Compound	System	Functional	Result
first intermediate in the aqueous cleavage of the Si-Si bond of Si(OH)-Si at a corner of a ten-atom cage cut from silicon and capped with H, as on a (111) face (a cluster model of silicon) by water	3 further explicit waters, in pure water, associative path; at this point: adduct	ωB97M-V/SMD//B3LYP-D4	Si-Si Wiberg bond order (bond to the leaving group) 0.46; intrinsic atomic orbital charge on the central Si 0.90 e; intrinsic atomic orbital charge on the leaving Si -0.17 e
the first intermediate in the aqueous cleavage of the Si-Si bond of Si(OSiH3)3-SiH3 (a cluster model of silicon under its native oxide) by HF2⁻	3 further explicit waters, etchant at 1 mol/L, associative path; at this point: adduct	ωB97M-V/SMD//B3LYP-D4	Si-Si Wiberg bond order (bond to the leaving group) 0.87; intrinsic atomic orbital charge on the central Si 1.53 e; intrinsic atomic orbital charge on the leaving Si 0.29 e; Si-F Wiberg bond order (new bond) 0.41
first transition state in the aqueous oxidation of the Si-Si bond of SiH(OSiH3)(SiH3)-SiH3 (a cluster model of silicon's native oxide) by H2O2	3 further explicit waters, etchant at 1 mol/L, multistep oxidation; at this point: Si-O forms and 2 H transfers	ωB97M-V/SMD//B3LYP-D4	Si-Si Wiberg bond order (bond to the leaving group) 0.93; intrinsic atomic orbital charge on the central Si 0.71 e; intrinsic atomic orbital charge on the leaving Si 0.33 e; Si-O Wiberg bond order (forming bond) 0.38
second transition state in the aqueous cleavage of the Si-Si bond of Si(SiH3)2(OH)-SiH3 (a cluster model of silicon) by F⁻	no further explicit waters, etchant at 1 mol/L, associative path; at this point: Si-Si breaks	ωB97M-V/SMD//B3LYP-D4	Si-Si Wiberg bond order (bond to the leaving group) 0.07; intrinsic atomic orbital charge on the central Si 1.13 e; intrinsic atomic orbital charge on the leaving Si -0.29 e
first transition state in the aqueous cleavage of the Si-Si bond of Si(SiH3)2F-SiH3 (a cluster model of silicon) by OH⁻	3 further explicit waters, etchant at 1 mol/L, associative path; at this point: Si-O forms and H transfer	ωB97M-V/SMD//B3LYP-D4	Si-Si Wiberg bond order (bond to the leaving group) 0.97; intrinsic atomic orbital charge on the central Si 0.55 e; intrinsic atomic orbital charge on the leaving Si 0.39 e; Si-O Wiberg bond order (forming bond) 0.20
first transition state in the aqueous cleavage of the Si-Si bond of SiH-Si across the dimer of a nine-atom cage cut from Si(100) and capped with H (a cluster model of silicon) by F⁻	3 further explicit waters, etchant at 1 mol/L, associative path; at this point: Si-F forms	ωB97M-V/SMD//B3LYP-D4	Si-Si Wiberg bond order (bond to the leaving group) 0.86; intrinsic atomic orbital charge on the central Si 0.23 e; intrinsic atomic orbital charge on the leaving Si -0.05 e; Si-F Wiberg bond order (forming bond) 0.14
the first transition state in the aqueous cleavage of the Si-Si bond of Si(SiH3)(OH)2-SiH3 (a cluster model of silicon) by water (helped by ethylenediamine)	3 further explicit waters, etchant at 1 mol/L, associative path; at this point: Si-O forms and 2 H transfers	ωB97M-V/SMD//B3LYP-D4	Si-Si Wiberg bond order (bond to the leaving group) 0.91; intrinsic atomic orbital charge on the central Si 1.09 e; intrinsic atomic orbital charge on the leaving Si 0.32 e; Si-O Wiberg bond order (forming bond) 0.18